DFT results

Al2CuRh (Fm-3m), neutral vacancy on the Al sublattice (V_Al), pure-element reservoirs, 32-atom supercell; PBEsol (remark: doubtful); E_f: 1.87 eV
MgCdS2 (Cm), (010) surface, 10.2 Å film; r²SCAN; ionization potential: 6.45 eV
Mn2Ga5 (P4/mbm), (100) surface, 8.7 Å film; HISS; calculated energy gap: 0.00 eV
Ge3BiGaTe6 (Cm), neutral vacancy on the Ge sublattice (V_Ge) (site 2 of 3), 33-atom simulation cell; r2SCAN+rVV10; DOS near E_F (about ±0.4 eV): 0.317 states/eV per atom
AgSO4 (silver(II) sulfate) (P-1); r²SCAN; DOS near E_F (about ±0.4 eV): 0.316 states/eV per atom
AlFeLa2O6 (I4/m); HSE06 (remark: not the ground state); calculated width of the largest electronic gap close to E_F: 3.589 eV; calculated electronic gap between occupied and empty levels: 3.589 eV; maximum local spin moment: 4.152 Bohr magnetons
TlCdF2Br (P4mm); HSE06; calculated energy gap: 3.78 eV
awaruite (FeNi3), Ga substitutional on Ni (Ga_Ni), 1 out of 24; PET-OMat-S (machine-learned potential); ΔE_sub: -0.37 eV
Ga2NiIr4Mg (P4/mmm), neutral Ir-on-Ni antisite (Ir_Ni), 32-atom simulation cell; PBEsol+DMFT; largest lasting magnetic moment of any d shell in the paramagnetic regime: 0.447 Bohr magnetons; maximum short-time (τ = 0) d-shell moment: 1.081 Bohr magnetons
ScSi (scandium monosilicide) (Pnma), (001) face, 5.3 Å thick layer; HSE06; DOS near E_F (about ±0.2 eV): 0.665 states/eV per atom
ZnSb2 (100) surface (P21/c), 9.8 Å thick layer; rev-vdW-DF2; EA: 3.93 eV
Sr4SiGeO8 (Cmmm); HSE06; V/N: 12.5 Å^3/atom
Pd4La2Ge3As (P4mm), neutral vacancy on the La sublattice (V_La) (next to 8 Ge and 8 Pd), 30-atom simulation cell; HSE06; DOS near E_F (about ±0.4 eV): 0.426 states/eV per atom
LaPdSi (I41md); LDA; DOS near E_F (about ±0.2 eV): 0.625 states/eV per atom
AlTi2HfN (Cmcm), neutral vacancy on the Hf sublattice (V_Hf), 30-atom simulation cell; r2SCAN+SOC; DOS near E_F (about ±0.4 eV): 0.605 states/eV per atom
AgPS (100) surface (Pnma), 11.8 Å thick layer; optB88-vdW; ionization potential: 4.66 eV
cinnabar mercuric telluride, As substitutional on Hg (As_Hg), 1 out of 12; HSE06; calculated width of the largest electronic gap close to E_F: 0.323 eV; calculated electronic gap between occupied and empty levels: 0.000 eV; vs measured: undoped HgTe (F-43m): band gap 0.0 eV (300 K)
Sc2AsPO6 (R3m); LDA; V/N: 13.7 Å^3/atom
Si8C7Ge (Pmm2), neutral vacancy on the C sublattice (V_C) (site 5 of 5), 64-atom simulation cell; r²SCAN; DOS near E_F (about ±0.4 eV): 0.085 states/eV per atom
AuCs5As2 (R-3m); SOGGA11; polycrystalline shear modulus in the Voigt-Reuss-Hill approximation: 1.51 GPa; Hill Young's modulus E_H: 4.25 GPa; elastic stiffness constant C11: 11.07 GPa; elastic stiffness constant C12: 9.66 GPa; elastic stiffness constant C13: 5.39 GPa; elastic stiffness constant C33: 9.10 GPa
BiSc8Sb5 (I-4), Sn substitutional on Sb (Sn_Sb) (site 1 of 2), 1 out of 10; PET-OMat-S (machine-learned potential); ΔE_sub: 0.57 eV
TiScBa2O6 (Fm-3m); HSE06; V/N: 13.5 Å^3/atom
AuRhMg2 (P4/mmm); r2SCAN+D3(BJ)-ATM; DOS near E_F (about ±0.2 eV): 0.270 states/eV per atom; avg. Fermi velocity v_F: 6.929 10⁵ m/s
Al2Ag5 (110) surface (I4/mmm), 8.7 Å thick layer; HSE06 (remark: doubtful); electron work function: 4.27 eV